P solute at the (10$\bar{1}$2)[1$\bar{2}$10] STGB in hcp Ru, substitutional at Ru site, 5.84 solute atoms/nm² by r²SCAN => minimum P-Ru internuclear distance 2.39 Å, minimum P-P distance 2.70 Å, P solute Bader net charge -0.17 e, change in grain boundary normal expansion with respect to the clean boundary -0.27 Å